Compound  Symmetry  Theory  Enthalpy of formation [eV/atom]
Nb4Se3S3  Pm  BEEF-vdW  -1.0